r²SCAN+rVV10 predicts that (3-aminopropyl)triethoxysilane adsorbed on Mo(110), with half a layer of O in threefold hollows (2×1) (0.55 intact molecules per nm²) has a Bader charge on the adsorbate (net, positive for electron loss) of 0.14 e and a ΔΦ of -0.79 eV. r²SCAN+rVV10 gives Ti(OiPr)4 adsorbed on fluorinated wurtzite ZnO(10-10), with 11.9 F per nm² (0.50 intact molecules per nm²) (remark: the surface is metastable, as it has a lower form; a bond of the surface opens) a Bader charge on the adsorbate (net, positive for electron loss) of 0.23 e and an adsorbate-induced shift of the vacuum level of -1.60 eV. rev-vdW-DF2 gives Rh(211) with adsorbed CCC a Bader charge on the adsorbate (net) of -0.80 e, a ΔΦ_ads at an area of 1.07 nm² per adsorbate of 0.11 eV and a highest harmonic vibrational frequency of the adsorbate of 1282 cm^-1. r²SCAN+rVV10 gives Zr(NMe2)4 adsorbed on amorphous InGaZnO4 with 6.9 OH per nm² (coverage 0.86 per nm², intact) (remark: one small patch, and a learned potential made the glass; the surface is metastable, as it has a lower form; at best metastable, as a reacted form is lower in r2SCAN+rVV10) a Bader charge on the adsorbate (net, positive for electron loss) of 0.21 e and an adsorbate-induced shift of the vacuum level of -0.46 eV. r²SCAN+rVV10 gives SiCl₄ on clean Cu(111) (1.14 intact molecules per nm²) (remark: at best metastable, as a reacted form is lower in r2SCAN+rVV10) a Bader charge on the adsorbate (net, positive for electron loss) of -0.04 e and a ΔΦ of -0.50 eV. r²SCAN+rVV10 predicts that NMe3 adsorbed on dried amorphous SiO2, with strained, exposed Si and 1.4 free OH per nm² (coverage 0.69 per nm², intact) (remark: one small patch, and a learned potential made the glass; the surface is metastable, as it has a lower form) has a Bader charge on the adsorbate (net, positive for electron loss) of 0.08 e and an adsorbate-induced shift of the vacuum level of -1.12 eV. rev-vdW-DF2 gives CH₃CH(CH₂)CH₃ on the Al/Ir-terminated (110) surface of IrAl a Bader charge on the adsorbate (net) of -0.17 e, a ΔΦ_ads at an area of 1.02 nm² per adsorbate of -0.44 eV and a highest harmonic vibrational frequency of the adsorbate of 3008 cm^-1. rev-vdW-DF2 gives Ru(101̄1) with adsorbed CH₂C(CH)C(CH₂)O a Bader charge on the adsorbate (net) of -1.06 e, a ΔΦ_ads at an area of 0.93 nm² per adsorbate of -0.70 eV and a highest harmonic vibrational frequency of the adsorbate of 3115 cm^-1. rev-vdW-DF2 predicts that Mo(H₂O)(NH)/β-Mo₂N(001) (mixed Mo/N termination) has a Bader charge on the adsorbate (net) of -0.19 e, a ΔΦ_ads at an area of 1.08 nm² per adsorbate of -0.44 eV and a highest harmonic vibrational frequency of the adsorbate of 3530 cm^-1. r²SCAN+rVV10 gives EtCOOH adsorbed on Co(0001), with a full layer of H in fcc hollows (1.19 intact molecules per nm²) a Bader charge on the adsorbate (net, positive for electron loss) of -0.02 e, a ΔΦ of -0.20 eV and an absolute Hirshfeld spin moment of the adsorbate of 0.00 Bohr magnetons. rev-vdW-DF2 predicts that SiClF₂ adspecies on the Si termination of tetragonal WSi₂(112) has a Bader charge on the adsorbate (net) of -0.29 e, a ΔΦ_ads at an area of 1.24 nm² per adsorbate of 0.47 eV and a highest harmonic vibrational frequency of the adsorbate of 886 cm^-1. r²SCAN+rVV10 gives Ti(NMe2)4 adsorbed on bare bixbyite Y2O3(111) (0.52 intact molecules per nm²) a Bader charge on the adsorbate (net, positive for electron loss) of -0.23 e and an adsorbate-induced shift of the vacuum level of -0.27 eV. rev-vdW-DF2 predicts that atomic H adsorbed on Si-terminated C54-TiSi2(111) precovered with 17.6 Ti per nm² (A = 1.36 nm²) (remark: the program warned about an electronic state) has a Bader charge on the adsorbate (net) of -0.70 e, a Δφ on adsorption of 0.02 eV and a highest harmonic vibrational frequency of the adsorbate of 1129 cm^-1. r²SCAN+rVV10 predicts that dicobalt hexacarbonyl tert-butylacetylene adsorbed on bare CoSi2(111), ending in a Si-Co-Si trilayer (0.91 intact molecules per nm²) has a Bader charge on the adsorbate (net, positive for electron loss) of -0.08 e and a ΔΦ of 0.02 eV. rev-vdW-DF2 gives SiHOCH(CH2N(CH3)2)(CH3) adsorbed on Ni-terminated δ-Ni2Si(100) (axes b < a < c) a Bader charge on the adsorbate (net) of 0.38 e, a ΔΦ_ads at an area of 1.05 nm² per adsorbate of -0.83 eV and a highest harmonic vibrational frequency of the adsorbate of 3047 cm^-1. r²SCAN+rVV10 gives atomic N on the (2×1)-reconstructed silicon (100) surface whose dimers each carry one OH and one H, with OH always on the same side of the row (θ = 0.85 nm⁻²) (remark: the gap nearly closes, so it's sensitive to the cell and method; a bond of the surface opens) a Bader charge on the adsorbate (net, positive for electron loss) of -2.03 e, an adsorbate-induced shift of the vacuum level of 0.21 eV and an absolute Hirshfeld spin moment of the adsorbate of 0.32 Bohr magnetons. r²SCAN+rVV10 gives H2O adsorbed on W(110), with half a layer of O in threefold hollows (2×1) (coverage 0.88 per nm², intact) a Bader charge on the adsorbate (net, positive for electron loss) of 0.05 e and a ΔΦ of -0.62 eV. rev-vdW-DF2 predicts that SiI₂CH₂CHCH₂ on Si-terminated RhSi(011) in the MnP structure, indexed with b < a < c (remark: some starts fell apart, so it may be short-lived) has a Bader charge on the adsorbate (net) of -0.98 e, a ΔΦ_ads at an area of 1.58 nm² per adsorbate of -0.24 eV and a highest harmonic vibrational frequency of the adsorbate of 2971 cm^-1. rev-vdW-DF2 predicts that Ru(CH₃C(CH₂)C(CH₂)CH₂)(CO)₃ on Al-terminated RuAl(100) (remark: some starts fell apart, so it may be short-lived) has a Bader charge on the adsorbate (net) of -2.80 e, a ΔΦ_ads at an area of 1.61 nm² per adsorbate of 0.70 eV and a highest harmonic vibrational frequency of the adsorbate of 3083 cm^-1. rev-vdW-DF2 predicts that cyclo[CH(Si)CHCHCHCH] adsorbed on Ni/Si-terminated NiSi(111) has a Bader charge on the adsorbate (net) of -1.01 e, a ΔΦ_ads at an area of 1.16 nm² per adsorbate of -0.51 eV and a highest harmonic vibrational frequency of the adsorbate of 3105 cm^-1. r²SCAN+rVV10 gives benzotriazole adsorbed on bare anatase TiO2(101) (0.86 intact molecules per nm²) a Bader charge on the adsorbate (net, positive for electron loss) of 0.05 e and an adsorbate-induced shift of the vacuum level of -0.84 eV. r²SCAN+rVV10 predicts that HCOOH adsorbed on the hydroxylated (0001) surface of α-Al₂O₃, with 15.3 bridging OH groups per nm² (0.73 intact molecules per nm²) has a Bader charge on the adsorbate (net, positive for electron loss) of -0.07 e and an adsorbate-induced shift of the vacuum level of 0.22 eV. r²SCAN+rVV10 gives fluorine adatom on the bare monoclinic HfO₂ (1̄11) facet (θ = 0.76 nm⁻²) a Bader charge on the adsorbate (net, positive for electron loss) of -0.78 e, an adsorbate-induced shift of the vacuum level of 0.11 eV and an absolute Hirshfeld spin moment of the adsorbate of 0.00 Bohr magnetons. rev-vdW-DF2 gives cyclo[BBB] adsorbed on Ir(211) (remark: some starts fell apart, so it may be short-lived) a Bader charge on the adsorbate (net) of 0.54 e, a ΔΦ_ads at an area of 1.09 nm² per adsorbate of -0.01 eV and a highest harmonic vibrational frequency of the adsorbate of 696 cm^-1.